Simulation summary

* vacant O site with NH introduced, near the interface of amorphous HfO2 on amorphous InGaZn4O7, 0.2 Å into the amorphous HfO2 from interface 1: r2SCAN (remark: one site in one model; shallow levels aren't counted; the passivant doesn't stay bonded at the defect; includes a wider rearrangement of the stack) most stable defect charge state with the Fermi energy at the amorphous InGaZn4O7 valence-band edge 4 e, q at E_F = E_CBM of amorphous InGaZn4O7 0.00 e
* V_O with 2 added H near the a-Al2O3/a-InGaZn4O7 interface, 0.2 Å into the amorphous Al2O3 from interface 1: r2SCAN (remark: one site in one model; shallow levels aren't counted; the passivant doesn't stay bonded at the defect; a nearby site is lower; a lower state of another sort isn't counted; its depth differs with its charge) most stable defect charge state with the Fermi energy at the amorphous InGaZn4O7 valence-band edge 4 e, q at E_F = E_CBM of amorphous InGaZn4O7 2 e